Formula, Space group, Theory, Ge–N nearest-neighbor distance [angstrom], Ba–N nearest-neighbor distance [angstrom]
BaGeN2, Cmce, DFT (r2SCAN), 1.84, 2.72